{"formula": "Pd on Ni's site in amorphous Ni50Zr50", "case": "mean over sites", "xc": "PBEsol on r2SCAN geometries", "remark": "not checked against measurements; a learned potential made the glass; only 1 site gave a value; sites were chosen for an easy hop of the host's atom", "energy gained on bringing a Ni vacancy from far away to a neighbouring site [eV]": -0.20, "vacancy-mediated migration barrier into an adjacent Ni vacancy [eV]": 0.40}